First-principles data

Crystal, Case, Theory, Remark, Bader charge of Rh in the initial-state minimum before the hop [e], Total magnetic moment in the initial state of migration [μB], Shortest interatomic distance to Rh in the initial state of migration [Å], Lattice strain energy of the amorphous network before the migration jump [eV]
Rh atom inserted into amorphous GeO₂, "defect charge +1, ensemble average over cells", DFT-r2SCAN, a learned potential made the glass, 0.73, 1, 2.13, 1.38